According to LAK on r²SCAN geometries, an H atom (of a hydroxyl; nearest O at 0.970 and 2.10 Å; its O has Ga at 1.98 Å (which has 5 O), Ga at 2.01 Å (5 O)) at interstitial H (charge -1; as a hydroxyl; nearest metals Ga at 2.4 Å, Ga at 2.5 Å, Ga at 2.8 Å, Ga at 3.0 Å and Ga at 3.0 Å) in amorphous Ga2O3 (remark: such values missed their lab check, which had only other elements; a learned potential made the glass; metals trap two of the electrons; includes a lasting rearrangement of the glass) has a quadrupole coupling C_Q of ²H of 0.279 MHz and a field-gradient asymmetry η of 0.08. According to DD-PBE0 on HSE06 geometries, an Al-for-Hf substitution neighboring a Ta-for-Hf substitution (Al_Hf–Ta_Hf) in monoclinic HfO2 in No. 14 (charge -1, spin 1/2, about C1 symmetry, nucleus: Hf with 7 O at 2.05 to 2.29 Å, 3.24 Å from the atom with the most spin) has a net spin on the atom (in its Voronoi cell) of 0.038 electrons. According to PBEsol, the band of the torsion of OH bonded to Si (mixed with the Hf-C stretch of CH3 bonded to Hf; one mode per cell) at the reacting site after the step O-H* + Hf(MeCp)2Me(OMe) → O-Hf(MeCp)2Me* + MeOH on Q³ α-cristobalite SiO2(101) surface (4.9 SiOH nm⁻²) (1.6 nm² cell) (remark: not checked against measurements; the product may have lower forms) has an infrared intensity (per cell, field normal to the surface) of 7.2 km/mol. At the PBE0-D3(BJ)/SMD//B3LYP-D4 level, the aqueous oxidation of the Ge-Sn bond of GeH2(OH)-SnH3 (a cluster model of GeSn) by H2O2 (3 further explicit waters, etchant at 1 mol/L, multistep oxidation) (remark: this method missed its lab check) shows a Gibbs energy barrier at 25 °C (largest rise from the reactants or any minimum reached first) of 120.2 kJ/mol and a log10 of the Eyring rate per bond in s⁻¹ (25 °C, 1 mol/L of etchant) of -8.3. According to PBEsol, interstitial C next to a vacancy of Al in Al3Ni in Pnma (vacancy on the 4c Al site) (remark: not checked against measurements) has a formation energy relative to that of C's most stable site (extreme Al-rich limit, where a native defect costs no energy) of 1.67 eV, a formation energy relative to that of C's most stable site (extreme Ni-rich limit, where a native defect costs no energy) of 0.65 eV and a formation energy relative to that of C's most stable site (chemical potentials midway between their two extremes) of 0.96 eV. According to RPBE-D3(0) on r²SCAN+rVV10 geometries, one O2 molecule on free-standing monolayer 1H-MoS2 with one Mo vacancy (remark: r2SCAN+rVV10 missed its lab check on the few such cases measured; the molecule can also react with the sheet) has an adsorption energy (in its physisorption well, negative if bound) of -0.081 eV. According to r²SCAN+rVV10 on rescaled rev-vdW-DF2 geometries, Ir in place of one Pd atom in the top plane of the Pd(100) surface (remark: the same calculation in rev-vdW-DF2 missed its lab check on pure metals) has a substitution energy (Ir taken from solid Ir, Pd returned to solid Pd) of 0.94 eV and a segregation energy (from the like site 3.9 Å deep, negative if this site is favored) of 0.59 eV. According to LAK on r²SCAN geometries, a Zn atom (bonded to 4 O; 3.51 Å from the defect) at an O vacancy holding two H (charge 0; as two H on metals; the missing O was bonded to 2 Ga and 1 Zn; nearest metals Ga at 1.8 Å, Ga at 1.9 Å, Zn at 2.4 Å, Zn at 2.6 Å and Ga at 3.4 Å) in amorphous Ga-Zn oxide (Ga:Zn = 1:1) (remark: such values missed their lab check; a learned potential made the glass; includes a lasting rearrangement of the glass) has a quadrupole coupling C_Q of ⁶⁷Zn of -16.7 MHz. According to rev-vdW-DF2, AlI3 on the Al-terminated (100) surface of NiAl (remark: this method missed its lab check; some starts fell apart, so it may be short-lived) has an adsorption energy (negative if bound) of -3.14 eV and a formation energy (against Al(s), HI(g) and H2(g)) of -5.85 eV. At the r²SCAN+rVV10 level, the band of the torsion of OH bonded to Si (2 modes per cell) at the reacting site after the step O-H* + HfCl4 → O-HfCl3* + HCl on Si(111) with each topmost Si atom capped by a single OH group (1.2 nm² cell) (remark: not checked against measurements; an idealized termination; the product may have lower forms) shows an infrared intensity (per cell, field normal to the surface) of 0.3 km/mol. At the level of a mean-field microkinetic model on rev-vdW-DF2 (worse than guessing on published processes), thermal ALD of Ti5Si3 on Si/Ti-terminated Ti5Si3(0001) from Ti(CH3)2Cp2, then SiH2I2 (doses: 10 Pa for 2 s then 100 Pa for 10 s, with 5 s purges) (remark: this model missed its lab check; the model has no sink for the precursor's carbon, so any that stays limits growth; no growth of Ti5Si3, with solid SiC favoured; that may be false, as this functional puts deposition too far uphill) shows a net Si growth per cycle (400 °C) of 0.00 atoms/nm² and a net Ti growth per cycle (400 °C) of 0.00 atoms/nm². According to HSE06 on r²SCAN geometries, a Ga atom (bonded to 5 O; 3.39 Å from the defect) at an O vacancy holding one H (charge -1; as H on metal; the missing O was bonded to 2 In and 2 Zn; nearest metals Zn at 1.8 Å, In at 1.9 Å, In at 1.9 Å, Zn at 2.5 Å and Zn at 3.1 Å) in a-InGaZnO (In:Ga:Zn = 5:1:6) (remark: such values missed their lab check; a learned potential made the glass; the structure isn't a minimum in HSE06; metals trap two of the electrons, and in HSE06 such forms are almost never as stable as charge +1) has a quadrupole coupling C_Q of ⁷¹Ga of -27.3 MHz. At the rev-vdW-DF2//r²SCAN+rVV10 level, the reaction N-Ta(NtBu)(NEt2)2* + H → N-Ta(NtBu)(NEt2)* + HNEt2 (ligand's removal by a hydrogen atom; following N-H* + Ta(NtBu)(NEt2)3 → N-Ta(NtBu)(NEt2)2* + HNEt2; the grafted Ta is bonded to one N of the surface) on θ-TaN(0001) terminated by a full layer of NH at the sites of the next N layer (0.89 nm² cell) (remark: not checked against measurements; its electronic state is in doubt) shows an adsorption energy before reaction (negative if bound) of -1.21 eV, a reaction energy (from the separated reactants to the separated products) of -2.34 eV, a reaction energy (from the separated reactants to the separated products, at the best site found) of -2.37 eV, a reaction energy (from the separated reactants to the adsorbed products, before desorption) of -3.11 eV and a desorption energy of the gaseous product of 0.77 eV. According to B2GP-PLYP-D3(BJ)//ωB97X-D3(BJ), the gas-phase dissociation Hf(OMe)4(NMe3) → Hf(OMe)3(NMe3) + OCH3 (remark: not checked against measurements) has a bond dissociation energy at 0 K of 5.25 eV. At the r2SCAN level, an interstitial O2 molecule in amorphous In-Ga-Zn oxide (In:Ga:Zn = 2:1:3) (mean over sites beside voids, Fermi level at the conduction band minimum, against O2 gas) (remark: a learned potential made the glass; not checked against measurements, and a related check on crystals missed; without dispersion) shows a formation energy (charge 0) of 0.99 eV and a formation energy (charge -1) of 0.60 eV. At the rev-vdW-DF2 level, a single W atom adsorbed on graphene (remark: the same calculation in r2SCAN+rVV10 missed its lab check on barriers; the saddle is unconfirmed; assumes that the spin changes freely along the path; functionals disagree on its spin) shows a hopping diffusion barrier in the easiest direction of 0.072 eV. According to HISS, missing O atom near the interface of an Al2O3 film on Si(001) (0.5 Å into the amorphous Al2O3 from interface 2, the lower (001) face of Si against Al2O3, total charge +1, reaction: H in the O vacancy → the vacancy + H on a nearby anion) (remark: one path at one site in one model; the products have a lower arrangement; not checked against measurements) has a reverse barrier of 1.88 eV and a reaction energy (final less initial state) of -0.17 eV. At the HSE06 on r²SCAN geometries level, interstitial Li at the perfect screw dislocation in InP in No. 216 (Burgers vector 1/2⟨110⟩, line along ⟨110⟩, core structure: glide set, reconstructed with a double period, one defect per 16.7 Å of line) (remark: the same calculation in r2SCAN missed its lab check in Si) shows a binding energy to the dislocation (positive if they attract, charge +1) of 0.26 eV. At the RPBE + harmonic transition-state theory on rescaled rev-vdW-DF2 geometries and vibrations level, B out-diffusion at Si-terminated ZrSi2(021) (axes c < a < b, 1.6 B atoms/nm², from its most stable site 2.58 to 5.16 Å deep to that up to 2.58 Å deep) (remark: not checked against measurements; metastable, as a structure with a displaced host atom lies lower; the saddle leads to a state with a displaced host atom) shows a log10 of the rate constant in s⁻¹ (200 °C) of 6.2, a log10 of the rate constant in s⁻¹ (300 °C) of 7.3 and a log10 of the rate constant in s⁻¹ (400 °C) of 8.1. According to HSE06 ΔSCF on r²SCAN geometries, a Hf-for-Al substitution neighboring an Y-for-Al substitution (Hf_Al–Y_Al) in AlN (charge +1, atom: N with 2 Al at 1.88 Å, 1 Hf at 2.02 Å and 1 Y at 2.19 Å, 2.0 Å from the defect) (remark: such values missed their lab check) has a core-level N 1s binding-energy shift (relative to the perfect crystal) of 0.34 eV. According to rev-vdW-DF2, AlI3 on Al-terminated θ-CuAl2(001) with 6.8 preadsorbed I atoms per nm² (1.46 nm² cell) (remark: this method missed its lab check on clean surfaces; the surface itself rearranges; an adsorbed state may be short-lived; it binds differently on the clean surface) has a change in adsorption energy from the clean surface (positive if weaker) of 1.66 eV. At the HSE06-D3(BJ)//r²SCAN+rVV10 level, the reaction Al* + 3 F* + DME(g) → Al vacancy + AlF3(DME)(g) (DME = 1,2-dimethoxyethane) at a top Al atom (originally bonded to 3 F and 3 O) on fluorinated α-Al2O3(0001) with 10.2 F/nm² (in a rebuilt form of the surface, 1.37 nm² cell) (remark: not checked against measurements; the surface has many rebuilt forms, and lower ones may exist) shows an overall reaction energy per atom removed of 2.99 eV. At the HSE06 level, Ga on Sb's site next to Ga on Sb's site in zinc-blende GaSb in F-43m (in its lowest form at each charge) (remark: the pair may not be bound; not checked against measurements) shows a transition level above the valence band top at +1% strain under uniaxial stress along [110] in the most favourable orientation (-2/-3) of 0.639 eV. At the r²SCAN molecular dynamics level, the recoil ejection of Mg from the surface of MgO(100) after 2.8 per nm² O-to-2 F replacements on the bare surface (kick along the outward normal to the Mg atom, which has 4 Mg-F bonds to the surface and is outermost, 1.41 nm² cell at 0 K) (remark: not checked against measurements) shows an outward kinetic energy left to the Mg once it has escaped (estimated after a recoil of 16.22 eV) of 0.50 eV and an outward kinetic energy left to the Mg once it has escaped (estimated after a recoil of 19.98 eV) of 4.75 eV. At the r2SCAN level, an O vacancy holding one H (charge 0; as H on metal; the missing O was bonded to 1 In and 2 Zn; nearest metals Zn at 1.5 Å, Zn at 2.2 Å, In at 2.3 Å, Ga at 3.0 Å and Zn at 3.4 Å) in low-density amorphous InGaZnO4 (5.53 g/cm³) (remark: not checked against measurements; a learned potential made the glass; it may ionize in a larger cell; this form is never the stable one in HSE06) shows a standard deviation of the whole ESR pattern from In, Ga and H hyperfine splittings of 63.0 mT, a standard deviation of the whole ESR pattern from In, Ga and H hyperfine splittings (without the nucleus that adds most) of 6.8 mT and a participation ratio of the spin (as a share of a cell of about 170 atoms) of 0.049. At the r²SCAN+rVV10 with HSE06 band edges level, a vanadium-for-Al substitution in In3AlAs4 in No. 215 (an ordered alloy, with the pure elements as reservoirs) (remark: not checked against measurements) shows a formation energy with Fermi level in mid gap of 1.01 eV and a most stable charge with Fermi level in mid gap of 0.00 e. At the r²SCAN+rVV10 level, the Au(001)/wz-Al0.67Sc0.33N(0001)/Au(001) heterostructure under short-circuit conditions (8 cation planes thick, ordered alloy with zigzag chains of the rarer cation, fcc Au strained to fit the film, abrupt single-domain model, at the interface that the polarization points away from) (remark: not checked against measurements) shows an areal density of contacts from the film's Sc to the electrode's Au of 9.6 per nm², a shortest length of contacts from the film's Sc to the electrode's Au of 2.93 Å and a mean length of contacts from the film's Sc to the electrode's Au of 3.11 Å. At the r²SCAN+rVV10 level, the reaction As-Se + NH3 → As-NH2 + H-Se of one molecule with one As-Se bond in a-As2Se3 (at one 2.46 Å bond picked for a low transition state, with the attacked As bonded to 3 Se, and the leaving Se to 2 As at an angle of 91° to the bond) (remark: barely checked against measurements; a learned potential made the glass; probably about 0.2 eV too low, to judge by coupled cluster on molecules) shows a transition-state energy (relative to the free gas and the empty glass) of 0.69 eV and an activation barrier (from the molecule's lowest state beside the bond) of 0.99 eV. According to LAK on r²SCAN geometries, InAlP2 (P-4m2) with Si on 3.12% of the In sites (3.4×10²⁰ cm⁻³) (ordered alloy, periodic array of neutral dopants, at the undoped r2SCAN lattice, no spin-orbit coupling) (remark: not checked against measurements) has an energy of the conduction valley at 0.21 of the way from Γ to Z relative to the band edge (undoped host) of 0.137 eV, an energy of the conduction valley at R relative to the band edge (undoped host) of 0.323 eV and a change on doping in the energy of the conduction valley at R relative to the band edge of 0.020 eV. At the rev-vdW-DF2 level, atomic H coadsorbed with Cp on Rh(211) (Cp preadsorbed at 1.7 per nm²) (1.78 nm² cell) (remark: the search may have missed a lower arrangement of the layer) shows a shortest bond from adsorbate H to surface Rh of 1.76 Å. At the r²SCAN ΔSCF on r²SCAN+rVV10 geometries level, a surface N atom (bonded to 2 Si, and to Si of the adsorbate; 0.2 Å below the adsorbate-free surface's top heavy atom; one of 2 alike) beside reacted Si2Cl6 (split into Cl4Si2 (on N and Si) and 2 × Cl (on Si)) on bare β-Si3N4(0001) (coverage 0.67 per nm²) (remark: its lab check passed, but had no case like this; the surface is metastable, as it has a lower form; other products may be lower) shows a core-level N 1s binding energy (from the vacuum level of the adsorbate-free surface, calibrated to one measured line) of 403.62 eV, a core-level N 1s binding-energy shift (relative to the substrate's own line) of 0.99 eV, an initial-state part of the N 1s shift (relative to the substrate's own line) of 1.05 eV and a final-state (screening) part of the N 1s shift (relative to the substrate's own line) of -0.06 eV. At the r2SCAN level, Ru substituting for Ni at the (111) twin boundary in MnP-type NiSi (2.63 solute atoms per nm²) shows a shortest Ru-Si distance of 2.39 Å, a shortest Ru-Ni distance of 2.73 Å, a Bader charge of the Ru solute of -0.76 e and an expansion normal to the boundary, relative to the clean one of 0.01 Å.